r2SCAN+U run on MnScO3 (space group P21/c) finished: volume = 11 Å³/atom
hybrid DFT (HSE06) run on CsAgO2 (space group Cmcm) finished: computed least direct gap = 3.07 eV
DFT-PBE run on wurtz-stannite AgCd2GaS4 finished: density = 4.57 g/cm³, energy above competing phases = 0 meV/atom, cohesive energy = 2.95 eV/atom; vs lab value: density = 4.726 g/cm³ (orthorhombic, X-ray density)
hybrid DFT (HSE06) run on Li5CuS3 (space group Pm) finished: computed least direct gap = 3.19 eV
r2SCAN+rVV10 run on KF2 (space group I4/mmm) finished: volume = 17 Å³/atom
r2SCAN+rVV10 run on CsMn4As3 (space group P4/mmm) finished: largest atomic moment = 3.96 μB, magnetisation = 0.00 T, lead of parallel spins over the best other order = -393 meV per magnetic atom
hybrid DFT (HSE06) run on HgSnF6 (space group R-3) finished: computed band gap = 4.5 eV
r2SCAN+rVV10 run on Zr2TiS6 (space group P-31m) finished: density = 3.60 g/cm³, energy above competing phases = 18 meV/atom, cohesive energy = 5.61 eV/atom
DFT (r2SCAN) run on Li6UO6 (hexalithium uranate) (space group R-3m) finished: energy of formation = -2.6 eV/atom
r2SCAN+rVV10 run on AgAuSe (space group Pbcm) finished: net moment = 0.0 μB/atom
DFT (r2SCAN) run on Ag(HF2)F2 (space group C2/m) finished: density = 4.32 g/cm³, energy above competing phases = 36 meV/atom, cohesive energy = 2.74 eV/atom
r2SCAN+U run on GaCrV2O6 (space group R3) finished: net moment = 0.0 μB/atom
DFT (r2SCAN) run on GdNi3Sn2 (space group P6/mmm) finished: energy of formation = -0.3 eV/atom
r2SCAN+rVV10 run on Fe2(OH)3Br (space group Pm) finished: largest atomic moment = 3.43 μB, magnetisation = 0.00 T, lead of parallel spins over the best other order = -3 meV per magnetic atom
DFT (r2SCAN) run on NaPd2O4 (space group R-3m) (remark: the magnetic order is undecided) finished: largest atomic moment = 0.31 μB, magnetisation = 0.15 T, size of the spin polarisation at Fermi level = 99 %, lead of parallel spins over the best other order = 2 meV per magnetic atom
DFT-PBE run on SmPt2Si2 (space group I4/mmm) finished: energy of formation = -1.0 eV/atom
DFT (r2SCAN) run on Sr2Mn4GeP3 (space group P4/mmm) finished: energy of formation = -0.9 eV/atom
DFT (r2SCAN) run on Ta3Ir (space group Pm-3n) finished: net moment = 0.0 μB/atom
DFT (r2SCAN) run on LiAlO2 (space group I41/amd) finished: net moment = 0.0 μB/atom
r2SCAN+U run on Mn3Fe2O6 (space group C2/m) finished: volume = 11 Å³/atom
hybrid DFT (HSE06) run on orthorhombic Ba2SiO4 (space group Pnma) finished: energy of formation = -3.1 eV/atom; vs lab value: formation enthalpy = -2287.8 kJ/mol, or -3.3874 eV/atom (298 K)
DFT-PBE run on MgFeGe (space group P4/nmm) finished: computed band gap = 0.0 eV
DFT-PBE run on Na2PtH4 (space group I4/mmm) finished: bulk modulus = 23 GPa
DFT (r2SCAN) run on CaMn4Sn2 (space group P42/mnm) finished: energy of formation = -0.2 eV/atom